Computed values

| compound | system | theory | remark | reaction energy (each species adsorbed separately) [eV] |
|---|---|---|---|---|
| detachment of acac from BH₂ in BH₂OC(CH₃)(CHC(CH₃)(O))* on Mo(111), with both fragments remaining adsorbed | acac: acetylacetonate | rev-vdW-DF2 | not checked against measurements | -0.80 |
| the reaction CH* + O* → OH* + C* on Ru(0001) | - | RPBE//rev-vdW-DF2 | not checked against measurements | 0.79 |